DFT results

tetragonal CoFe (I4$_1$/amd) was studied in PBEsol, where its E$_f$ equals 0.07 eV atom⁻¹. Within PBE, monoclinic Sr$_3$Co$_2$Au$_6$Sn$_3$ (C2/m) is found to have an E$_f$ of -0.35 eV atom⁻¹. Within PBEsol, CdBe3F8 (C2/m) is found to have an E$_f$ of -2.71 eV atom⁻¹. Ge2In2O5 (P-3m1) was studied in r²SCAN+rVV10, where its E$_f$ equals -1.17 eV atom⁻¹.